Calculated properties

With ωB97X-D3(BJ), we obtain for gaseous ReO2⁺ (triplet, cation of: rhenium dioxide) (remark: a ground state's spin is unsure) a vibrational zero-point energy of 0.158 eV. Calculations on the gas-phase reaction Li(guan) → Li + guan (guan: N,N'-diisopropyl-2-dimethylamidoguanidinato) with a collision-limit estimate on ωB97M-V//PBE0-D3(BJ) (remark: not checked against measurements) yield an upper bound on log10(k∞/s⁻¹) at 200 °C of -23.5, an upper bound on log10(k∞/s⁻¹) at 300 °C of -16.4 and an upper bound on log10(k∞/s⁻¹) at 400 °C of -11.5. Calculations on gaseous Fe(allyl)⁺ (triplet, cation of: (allyl)iron) with ωB97X-D3(BJ) (remark: a ground state's spin is unsure) yield a shortest centre–ligand Fe–C bond distance of 2.038 angstrom and a maximum Fe–C distance (central atom to ligand) of 2.062 angstrom. With transition-state theory on r²SCAN+rVV10, we obtain for the reaction RuO4 → RuO3* + O* at a full inhibitor layer of 2,2,6,6-tetramethyl-3,5-heptanedione (enol) (bound by Hthd → C11H19O2* + ½ H2; 1.9 per nm²) on bare Ru(0001) (1.57 nm² cell, gas at 10 Pa) (remark: not checked against measurements; from a constrained structure, not a true saddle; other bonds change too; the adsorbed precursor is ionized, so this holds only at about one per cell; the inhibitors move aside, over an unknown barrier; the top may be a constrained point on the way into the layer; with estimated vibrations) a base-10 logarithm of the per-site net rate in s⁻¹ at 150 °C, assuming no competing reactions of 4.3, a base-10 logarithm of the per-site net rate in s⁻¹ at 250 °C, assuming no competing reactions of 4.3 and a base-10 logarithm of the per-site net rate in s⁻¹ at 350 °C, assuming no competing reactions of 4.2. Calculations on the F + Bi system (two neutral atoms in free space) (best candidate found for the electronic ground state) with scalar-relativistic r²SCAN yield an E_HOMO at R = 0.25 Å of -2.39 eV, an E_HOMO at R = 0.3 Å of -2.59 eV, an E_HOMO at R = 0.35 Å of -3.77 eV, an E_HOMO at R = 0.4 Å of -3.74 eV, an E_HOMO at R = 0.45 Å of -4.03 eV and an E_HOMO at R = 0.5 Å of -4.68 eV. Calculations on the reaction C3H9Si* + H2O → C3H10OSi + H* at a full inhibitor layer of (dimethylamino)trimethylsilane (bound by SiMe3(NMe2) + H* → SiC3H9* + C2H7N; 3.4 per nm²) on OH-terminated amorphous TiO2 (4.1 OH nm⁻²) (1.46 nm² surface unit cell, gas-phase pressure of 10 Pa) with transition-state theory on HSE06-D3(BJ)//r²SCAN+rVV10 (remark: r2SCAN+rVV10 missed its lab check on layers' densities and losses; one patch of a glass that a learned potential made; with estimated vibrations) yield a base-10 logarithm of the per-site net rate in s⁻¹ at 150 °C, assuming no competing reactions of -10.2, a base-10 logarithm of the per-site net rate in s⁻¹ at 250 °C, assuming no competing reactions of -8.1, a base-10 logarithm of the per-site net rate in s⁻¹ at 350 °C, assuming no competing reactions of -6.7 and a base-10 logarithm of the per-site net rate in s⁻¹ at 450 °C, assuming no competing reactions of -5.6. Calculations on CoAl(110) with a mixed Al/Co surface termination, covered by an acac adlayer (0.91 nm² cell, acac: acetylacetonate) with RPBE//rev-vdW-DF2 (remark: not checked against measurements; a forced packing, past saturation) yield an E_f/adsorbate (mean) at 4.4 per nm², gas references CH4, H2O and H2 of 7.27 eV. Calculations on the etch step SF6(g) → 3 F (each on 1 Pt) + SF3 (near the surface, with no covalent bond to it), where the SF3 is held as a cation (SF6 breaking its S-F bond) on bare Pt(111) (1.07 nm² cell) with RPBE//r²SCAN+rVV10 (remark: not checked against measurements; its electronic state is in doubt) yield an adsorption energy before reaction (negative if bound) of 0.20 eV and a ΔE_rxn (separated reactants → product) of 0.43 eV. With r2SCAN, we obtain for the point defect P_O in low quartz (silicon(IV) oxide) (charge-state-specific ground-state geometry) (remark: not checked against measurements) a V_rel (q = 0) of 24.8 Å^3. Calculations on cubic cobalt disilicide (CoSi2) [Fm-3m] (fluorite structure, under hydrostatic tensile loading) with r2SCAN yield a min. phonon freq. (12% avg. linear strain, small-supercell q-points, excl. Γ acoustic modes, imaginary if < 0) of 1.19 THz. Calculations on the gas-phase reaction Nb(CH3O)5 → NbH(CH3O)4 + HCHO with optB88-vdW//PBE0-D3(BJ) (remark: not checked against measurements) yield a reaction enthalpy at 298 K of 202.7 kJ/mol. With LAK on r²SCAN geometries, we obtain for a Ga atom (bonded to 6 O; 3.62 Å from the defect) at an O vacancy holding two H (charge +2; as one H on metal and a hydroxyl; the missing O was bonded to 4 Ga; nearest metals Ga at 1.8 Å, Ga at 2.0 Å, Ga at 2.2 Å, Ga at 2.2 Å and Ga at 3.3 Å) in indium gallium oxide (amorphous, 1 In per 2 Ga) (remark: such values missed their lab check; a learned potential made the glass) a nuclear quadrupole coupling constant C_Q of ⁷¹Ga of -27.7 MHz. Calculations on the reaction Ta(NtBu)(NMe2)3 → Ta(NtBu)(NMe2)2* + NMe2* (Ta(NtBu)(NMe2)3 = (tert-butylimido)tris(dimethylamido)tantalum) at a full inhibitor layer of aniline (bound by aniline → C6H6N* + ½ H2; 2.0 per nm²), less one molecule per cell, on clean W(110) surface (1.48 nm² surface unit cell, gas-phase pressure of 10 Pa) with transition-state theory on r²SCAN+rVV10 (remark: not checked against measurements; an unconfirmed saddle; the product can fall back, so it assumes a further step that takes 1 s; with estimated vibrations) yield a base-10 logarithm of the per-site net rate in s⁻¹ at 150 °C, assuming no competing reactions of -1.1, a base-10 logarithm of the per-site net rate in s⁻¹ at 250 °C, assuming no competing reactions of -0.7 and a base-10 logarithm of the per-site net rate in s⁻¹ at 350 °C, assuming no competing reactions of -0.5. With r²SCAN+rVV10, we obtain for Al(110) slab, initially bare, with H surface coverage of 17.8 atoms per square nanometre (0.90 nm² slab cell) (remark: a rebuilt layer, which a real surface needn't reach) an average Bader charge, before surface modification, on surface Al atoms that receive 4 added H of -0.07 e, a ⟨d(Al–Al)⟩ of the intact back bonds before modification for surface Al bonded to 4 of the added H atoms of 2.791 angstrom and a dbb(Al–Al), mean over intact back bonds, after modification, surface Al bonded to 4 added H of 2.852 angstrom. Calculations on a surface Al atom (bonded to 3 O, and to C of the adsorbate; 0.4 Å above the adsorbate-free surface's top heavy atom; one of 2 alike) beside intact adsorbed AlMe2(OiPr) on bare (0001) surface of α-Al2O3 (adsorbate coverage of 0.73 per nm²) with PBEsol ΔSCF on r²SCAN+rVV10 geometries (remark: its lab check passed, but had no case like this; at best metastable, as a reacted form is lower) yield an EB(Al 2p3/2) − EB(substrate Al 2p3/2) of 0.25 eV. With HSE06 (partly with r²SCAN force constants) + T-matrix and Boltzmann transport, we obtain for a vacant Zn lattice site in zincite (zinc monoxide) (-2 charge state, excluding phonon scattering by free carriers, isotropic average) (remark: the same calculation in r2SCAN missed its lab check on dopants that give free carriers; the defect's scattering is probably a little low; a lower structure may have been missed; this charge state may not be the stable one; rough, as an atom is too loosely held to be harmonic) a defect density threshold for 10% suppression of κph at room temperature of 6.3e+18 per cm³ and a defect density threshold for 50% suppression of κph at room temperature of 8.9e+19 per cm³. Calculations on an O vacancy binding two H atoms in amorphous In-Zn-O (In:Zn = 1:2) (sample size 7 (sites that can act as electron traps), Fermi level at EC) with HSE06 (relaxed in HSE06) (remark: a learned potential made the glass; not checked against measurements) yield a fraction of sites for which q = +2 is the stable charge state of 100 %. With PBEsol on r²SCAN geometries, we obtain for the point defect Co_i in trigonal divanadium nitride (V2N) [P-31m] (remark: not checked against measurements) a Co defect formation energy (reference: elemental bulk Co) of 3.29 eV. Calculations on a single Pd adatom on clean AlN(10-10) (before reaction with the surface) with PBEsol (remark: the same calculation in r2SCAN+rVV10 missed its lab check) yield an energy required to remove the adatom from the surface to vacuum as a free atom of 3.06 eV. With PBEsol, we obtain for rutile TiO2 ((101) film clamped to the lattice of IrO2, space group P21/c, the ideal rutile cell's axes, single domain at 0 K and fixed strain) (remark: the same calculation in r2SCAN+rVV10 missed its lab check; functionals disagree over twofold along one direction; undoped rutile TiO2 comes out much too soft) an average total (electronic + ionic) dielectric constant of 423, a static dielectric constant perpendicular to the film of 690, an εs along a of 423, a static permittivity εb of 207 and a static dielectric tensor component εcc of 640. Calculations on the gas-phase ion-pair formation e⁻ + SiCl3(OMe) → SiCl3⁻ + OCH3⁺ (rearranged) + e⁻ with CCSD(T)//ωB97X-D3(BJ) (remark: not checked against measurements) yield a thermodynamic energy threshold E_thr at 0 K of 9.35 eV. Calculations on the point defect W_Ga in corundum-type gallium sesquioxide with r2SCAN (remark: the spin is unsure) yield a number of unpaired electrons (q = +3) of 0.0, a number of unpaired electrons (q = +2) of 1, a number of unpaired electrons (q = +1) of 2, a number of unpaired electrons (q = 0) of 3, a m_loc(W), q = +2, PAW-sphere projection of 0.84 Bohr magnetons and a m_loc(W), q = +1, PAW-sphere projection of 1.68 Bohr magnetons. Calculations on P on Si's site next to interstitial C in 4H-SiC [P63mc] (4H polytype, charge +1, Cs symmetry, local vibrational mode: the 2nd highest of 4, mainly a stretch of C-P) with HSE06 at r²SCAN's lattice (remark: the ground state's spin is unsure) yield a ν_harm of 1043 1/cm. With rev-vdW-DF2 on r²SCAN+rVV10 geometries, we obtain for the reaction Si-H + CH3OH → Si-OCH3 + H2 of one molecule with one Si-H bond in amorphous Si44N62H26 (a model of SiN:H at 20 at.% H concentration) (for a single 1.47 Å bond judged typical, the attacked silicon binding hydrogen at 1.47 Å and three nitrogen atoms at 1.70, 1.73 and 1.78 Å, the leaving hydrogen binding 1 Si) (remark: barely checked against measurements; the glass is a bond-switching model; probably about 0.2 eV too low, to judge by coupled cluster on molecules) a transition-state energy relative to the gas-phase molecule and pristine glass of 2.06 eV and a barrier height from the molecule's lowest-energy configuration adjacent to the bond of 1.50 eV.